Computed values

According to r2SCAN+D3(BJ), tetragonal bismuth oxytelluride (I4/mmm, #139) (+2% uniaxial strain along [001]) has a calculated band gap of 0.00 eV. According to optB86b-vdW, tetragonal BaLaS2F (P4/nmm, #129) (-1% biaxial strain in the (100) plane) has a calculated band gap of 0.54 eV. At the PBE0-1/3 level, tetragonal Sr4S3Se (P4/mmm, #123) (at 0.5 GPa) shows a calculated band gap of 4.50 eV. At the HSE06 level, tetragonal Au-Ag-Sn compound AuAgSn4 (P4/mmm, #123) shows a calculated band gap of 0.00 eV. At the r2SCAN0 level, monoclinic Rb2SiF2Cl4 (C2/m, #12) shows a calculated band gap of 7.12 eV. According to HISS, Nb2CuAl3 (R-3m) has a calculated band gap of 0.00 eV. According to LDA, tetragonal Co-Ni-Ag compound Co2Ni3Ag (P4/mmm, #123) (+0.75% biaxial strain in the (001) plane) has a calculated band gap of 0.00 eV. At the r2SCAN level, trigonal Be3Zn3S5Se (P3m1, #156) (-2% biaxial strain in the (0001) plane) shows a calculated band gap of 2.25 eV. According to HSE06, tetragonal rubidium indium sulfide (RbInS2) (I-4m2, #119) (on the lattice of KInS2) has a calculated band gap of 2.89 eV. According to Hartree-Fock, orthorhombic K-Li-Bi compound KLi2Bi (Pmmn, #59) has a calculated band gap of 4.93 eV. At the HSE06 level, CoN (F-43m) (at 3 GPa) shows a calculated band gap of 0.00 eV. According to r2SCAN, orthorhombic Mg2Cd3S4Se (Imm2, #44) (+1.5% biaxial strain in the (001) plane) has a calculated band gap of 2.16 eV.